the gas-phase dissociation AlH2(OtBu)⁻ → AlH2 + OtBu⁻ was studied in ωB97M-V//ωB97X-D3(BJ) (remark: not checked against measurements; the ion is at best metastable), where its dissociation energy at 0 K equals 3.27 eV. Within ωB97M-V//ωB97X-D3(BJ), the gas-phase dissociation SnCl3(OiPr)⁺ → SnCl3 + OiPr⁺ (rearranged) (remark: not checked against measurements; the ion is at best metastable) is found to have a dissociation energy at 0 K of -0.92 eV. Within ωB97M-V//ωB97X-D3(BJ), the dissociation of gaseous Ru(PF₃)₂⁻ into Ru(PF₃) and PF₃⁻ (remark: not checked against measurements) is found to have a dissociation energy at 0 K of 3.79 eV. the gas-phase dissociation SiMe3(nBu)⁺ → SiMe2(nBu)⁺ + CH3 was studied in ωB97M-V//ωB97X-D3(BJ) (remark: not checked against measurements), where its dissociation energy at 0 K equals 0.91 eV. the gas-phase dissociation InMe2(StBu)⁺ → InMe(StBu) + CH3⁺ was studied in ωB97M-V//ωB97X-D3(BJ) (remark: not checked against measurements), where its dissociation energy at 0 K equals 4.60 eV. the gas-phase dissociation SiMe2(NCO)⁻ → SiMe2⁻ + NCO was studied in ωB97M-V//ωB97X-D3(BJ) (remark: not checked against measurements), where its dissociation energy at 0 K equals 5.22 eV. Within ωB97M-V//ωB97X-D3(BJ), gas-phase cleavage of MoF₂(NH₂)⁺ into MoF₂ and NH₂ with charge retention on NH₂ (remark: not checked against measurements) is found to have a dissociation energy at 0 K of 6.43 eV. Within ωB97M-V//ωB97X-D3(BJ), the gas-phase dissociation NEtMe2⁺ → (CH3)2NCHCH3 + H⁺ (parent molecule: ethyldimethylamine) (remark: not checked against measurements) is found to have a dissociation energy at 0 K of 9.69 eV. the gas-phase dissociation SiMe2(NEtMe)⁺ → SiMe(NEtMe)⁺ + CH3 was studied in ωB97M-V//ωB97X-D3(BJ) (remark: not checked against measurements), where its dissociation energy at 0 K equals 4.19 eV. Within ωB97M-V//ωB97X-D3(BJ), the gas-phase dissociation RhF(CO)3⁺ → RhF(CO)2⁺ + CO (remark: not checked against measurements) is found to have a dissociation energy at 0 K of 1.54 eV. the dissociation of gas-phase SeH(SH)⁺ into Se(SH)⁺ and H was studied in ωB97M-V//ωB97X-D3(BJ) (remark: not checked against measurements; a ground state's spin is unsure), where its dissociation energy at 0 K equals 3.15 eV. the dissociation of gas-phase CH₂ClI⁺ into CHClI⁺ and H was studied in ωB97M-V//ωB97X-D3(BJ) (remark: not checked against measurements), where its dissociation energy at 0 K equals 2.40 eV.